Calculated properties

[AM05] SrZn2Pd3 [P6/mmm] (remark: doubtful: the cell and its end members may not have kept one structure): ΔE_mix vs. P6/mmm SrZn5 and P6/mmm SrPd5 = -339.5 meV per atom